[r²SCAN with HSE06 band edges] a-ZrO2 covered by crystalline V3NbN4 (remark: a learned potential made the glass; doubtful): Schottky barrier height for holes = 4.148 eV
[DFT-r2SCAN] CoSi2(110) contact to Si(110) with aluminum substituted for silicon at the interface, 1.59×10¹⁴ per cm² (remark: the contact is strongly strained; an idealized interface; this method failed its lab check): ΔE (substituting for Si in bulk CoSi2, relative to the main interface site) = 0.32 eV
[DFT-r2SCAN] Ga_Ge at the NiGe(101)/Ge(111) interface, 0.9×10¹⁴ per cm² (remark: the Fermi level reaches a band edge; an idealized interface; this method failed its lab check): electron barrier change due to interface doping, Φ_Bn(doped) − Φ_Bn(clean) = 0.05 eV
[r²SCAN+rVV10] CuTe(001) [Pmmn]/TiSi2(010) [Cmcm] interface: ideal work of separation (W_sep) = 1.14 J/m2, shortest nearest-neighbour distance across the interface = 2.69 Å, contact potential difference = 0.80 eV
[DFT-r2SCAN] a-Al2O3 covered by crystalline W3Au (remark: a learned potential made the glass): work function of the separated electrode = 4.882 eV, rigid work of separation = 2.243 J/m2
[r²SCAN+rVV10] TbZn(110) [Pm-3m]/Cu6Sn5(100) [C2/c] interface: ideal work of separation (W_sep) = 2.35 J/m2, shortest nearest-neighbour distance across the interface = 2.50 Å, contact potential difference = -0.89 eV
[r²SCAN+rVV10] R3m GeTe(11-20) on Pnma BaBr2(100): ideal work of separation (W_sep) = 0.26 J/m2, shortest nearest-neighbour distance across the interface = 2.87 Å, interface dipole Δ = -0.04 eV
[a dielectric-dependent hybrid + SOC] Ba0.5Sr0.5Zr0.75Hf0.25O3–Ba0.5Ca0.5Zr0.75Ge0.25O3 heterointerface, strained to Ba0.5Sr0.5Zr0.75Hf0.25O3 (001): band offset VBM(Ba0.5Sr0.5Zr0.75Hf0.25O3) − VBM(Ba0.5Ca0.5Zr0.75Ge0.25O3) = -0.050 eV, calculated bandgap of Ba0.5Sr0.5Zr0.75Hf0.25O3 = 5.609 eV, calculated bandgap of Ba0.5Ca0.5Zr0.75Ge0.25O3 = 5.665 eV
[r²SCAN+rVV10] HfO2(010) [Pbca]/Ga2O3(01-12) [R-3c] interface: ideal work of separation (W_sep) = 3.10 J/m2, shortest nearest-neighbour distance across the interface = 1.82 Å, interface dipole Δ = 0.91 eV
[r²SCAN+rVV10] Sr2TiO4(001) [I4/mmm]/WSe2(0001) [P63/mmc] interface: ideal work of separation (W_sep) = 0.42 J/m2, shortest nearest-neighbour distance across the interface = 3.29 Å, interface dipole Δ = -0.46 eV
[r²SCAN+rVV10 with HSE06 band edges] W2C(101) [Pbcn] contact to RbErO2(0001) [R-3m] (remark: this method failed a lab check: a barrier's change between two metals on one substrate; 4f levels left out): Schottky barrier height for electrons = 4.35 eV, Schottky barrier height for holes = 0.74 eV
[DFT-r2SCAN] a-Al2O3 covered by Pt3Sb (remark: a learned potential made the glass): work function of the separated electrode = 4.702 eV, rigid work of separation = 0.347 J/m2